First-principles data

A Zn atom (bonded to 4 O at 1.92 to 2.08 Å) in InGaZnO4 (amorphous) (melt-quench model no. 3, without defects) was studied in r2SCAN (remark: such values missed their lab check; a learned potential made the glass), where its ⁶⁷Zn quadrupole coupling constant (C_Q) equals 24.6 MHz and its EFG tensor asymmetry equals 0.33.